Calculated properties

Crystal & Symmetry & Case & Method & Remark & Result \\
\hline
Pb2Cd6Se5Te3 & P1 & neutral Se vacancy (site 2 of 5), 32-atom cell & r²SCAN & - & mean radial displacement of the defect's first coordination shell (positive outward) -0.175 Å; greatest distance moved by any host atom 0.786 Å \\
Fe$_{2}$Co$_{5}$PtNi$_{4}$ & P-1 & - & MACE-MPA-0 (machine-learned potential) & - & atomic volume 11.6 Å^3/atom \\
La$_{2}$Pd$_{2}$Sn & P4/mbm & (101) face, d$_{slab}$ = 12.2 Å & HSE & - & DOS within ~0.2 eV of E$_{F}$ 0.480 states/eV per atom \\
Ca$_{2}$LaYGa$_{4}$SiGe$_{3}$ & Cm & - & r2SCAN+SOC & doubtful: it includes the strain energy of another functional's geometry & enthalpy of mixing ΔH$_{mix}$ from the C2/m end members Ca$_{2}$LaYGa$_{4}$Si$_{4}$ and Ca$_{2}$LaYGa$_{4}$Ge$_{4}$ 2.355 meV/atom \\
Bi$_{3}$Te$_{4}$ & R-3m & nanosheet, 2 layers thick & rev-vdW-DF2 & doubtful & DOS within ~0.2 eV of E$_{F}$ 0.433 states/eV per atom \\
V4CrMn & P4/mmm & (110) surface, 6.1 Å film & GGA-PBEsol & - & surface formation energy 3.23 J/m^2 \\
KInSbH & R3m & (11-20) face, d$_{slab}$ = 11.3 Å & r²SCAN & - & electron affinity χ 2.55 eV \\
Ca2Ag7Al3 & P2/m & neutral Ag-on-Al antisite (next to 7 Ag and 1 Al), 24-atom cell & r²SCAN & - & DOS within ~0.4 eV of E$_{F}$ 0.382 states/eV per atom \\
VSn$_{2}$S$_{4}$Se$_{2}$ & C2/m & nanosheet, 2 layers thick & HSE06+D3(BJ) & - & largest on-site spin moment 1.138 Bohr magnetons \\
PbSnSSe & P2$_{1}$/m & (010) face, d$_{slab}$ = 6.3 Å & HSE12s & - & ionization energy 4.71 eV \\
Cr2InCl6 & P-31m & (11-20) surface, 6.2 Å film & r²SCAN & - & ionization energy 5.77 eV \\
MgYAl & P31m & - & revTPSS & - & DOS within ~0.4 eV of E$_{F}$ 0.393 states/eV per atom \\
Hf$_{2}$Ti$_{4}$In$_{2}$C & I4/mmm & - & r²SCAN & - & a-axis lattice constant 6.230 Å; lattice constant c 8.147 Å \\
K$_{2}$OsO$_{2}$Cl$_{4}$ & I4/mmm & (101) face, d$_{slab}$ = 10.8 Å & HSE & - & ionization energy 7.17 eV \\
MgSn2 & C2/m & (001) surface, 8.6 Å film & BLYP & doubtful: it includes the strain energy of another functional's geometry & surface formation energy 0.08 J/m^2 \\
Sc$_{2}$CuGa$_{2}$ & C2/m & (010) face, d$_{slab}$ = 8.2 Å & HSE & - & DOS within ~0.2 eV of E$_{F}$ 0.478 states/eV per atom \\
BiSb3SeTe5 & Cm & - & r2SCAN+D3(BJ) & - & directional harmonic mean hole mass ⟨1/m$_{h}$*⟩⁻¹ 0.109 m_e \\
CdHg$_{4}$SeTe$_{4}$ & Imm2 & (010) face, d$_{slab}$ = 4.6 Å & TM & - & electron affinity χ 4.01 eV \\
Hf$_{2}$PbC MAX phase & - & (11-20) face, d$_{slab}$ = 5.0 Å & r2SCAN+rVV10+SOC & doubtful: it includes the strain energy of another functional's geometry & surface formation energy 2.21 J/m^2 \\
orthorhombic CsMnO$_{4}$ & - & $\mathrm{Fe_{Mn}}$ center, site fraction 1/4 & GGA-PBEsol & - & total spin moment per cell 1 Bohr magnetons; largest on-site spin moment 0.589 Bohr magnetons \\
Sr$_{2}$H$_{3}$NO$_{6}$ & P-62m & $\mathrm{Si_{N}}$ center, with 25% silicon & r²SCAN & - & a-axis lattice constant 6.609 Å; lattice constant c 3.611 Å; average distance from the dopant site to its 3 nearest neighbors 1.558 Å; volumetric strain based on volume per atom 1.928 % \\
Sr$_{2}$Zn$_{2}$P$_{3}$ & P-1 & $\mathrm{Pb_{P}}$ center (4-fold site), site fraction 1/12 & PBEsol+D3 & doubtful & total spin moment per cell 0.201 Bohr magnetons; largest on-site spin moment 0.058 Bohr magnetons \\
Cs4TeSe5 & Cm & - & WC & doubtful: it includes the strain energy of another functional's geometry & enthalpy of mixing ΔH$_{mix}$ from the Cmc21 end members Cs$_{2}$Te$_{3}$ and Cs$_{2}$Se$_{3}$ -26.42 meV/atom \\
La$_{5}$CoSn & P4/mmm & - & r²SCAN & - & atomic volume 29.6 Å^3/atom \\